When a (11-20)-oriented surface of Ti4CP2N [P-3m1] (7.8 Å thick film) is calculated with PET-OMAD-S (machine-learned potential), the specific surface energy is 2.5 J m⁻².